PBEsol+DMFT run on vanadium thallium fluoride (VTlF2) in R-3m finished: maximum PM-phase persistent d-shell moment = 2.983 μ_B, largest equal-time local magnetic moment of any d shell = 3.013 μ_B
PBEsol run on BaH2Cu3V2O10 in C2/m (remark: not the ground state) finished: DOS within ~0.4 eV of EF = 0.260 states/eV per atom, spin polarization near the Fermi level = -44.43 %, largest atomic spin magnetic moment = 0.628 μ_B